According to transition-state theory on optB88-vdW//r2SCAN+rVV10, trimethylaluminium adsorbed on a full inhibitor layer of acetic acid (bound by AcOH + OH* → C2H3O2* + H2O; 3.4 per nm²), less one molecule per cell, on amorphous SiO2 with 4.1 OH/nm² (1.45 nm² cell) (remark: not checked against measurements; one patch of a glass that a learned potential made; the slab has a lower form; with estimated vibrations) has an activation energy for molecular desorption from the Arrhenius equation at 250 °C of 1.10 eV, a 150 °C rate constant for desorption as the intact molecule, as log10(k/s⁻¹) of 5.4, a 250 °C rate constant for desorption as the intact molecule, as log10(k/s⁻¹) of 7.9 and a 350 °C rate constant for desorption as the intact molecule, as log10(k/s⁻¹) of 9.6.
According to transition-state theory on ωB97M-V//r2SCAN+rVV10, trichloro(cyclopentadienyl)hafnium adsorbed on a full inhibitor layer of acetylacetone (enol) (bound by Hacac + NH2* → C5H7O2* + NH3; 3.4 per nm²), less one molecule per cell, on amorphous Si3N4 with 4.3 NH2 and 4.3 NH per nm² (1.16 nm² cell) (remark: not checked against measurements; one patch of a glass that a learned potential made; the slab has a lower form; with estimated vibrations) has an activation energy for molecular desorption from the Arrhenius equation at 250 °C of 1.04 eV, a 150 °C rate constant for desorption as the intact molecule, as log10(k/s⁻¹) of 8.3, a 250 °C rate constant for desorption as the intact molecule, as log10(k/s⁻¹) of 10.7 and a 350 °C rate constant for desorption as the intact molecule, as log10(k/s⁻¹) of 12.3.